First-principles data

According to PW6B95-D3(BJ)//ωB97X-D3(BJ) (ωB97X-V for some structures), the gas-phase oxidative addition MoCp(CO)(NO) + SiH2Cl2 → Mo(SiH2Cl)CpCl(CO)(NO) (remark: the same calculation in ωB97M-V missed its lab check on activation energies) has an activation enthalpy at 298 K (from separated reactants, singlet path) of -67.6 kJ/mol.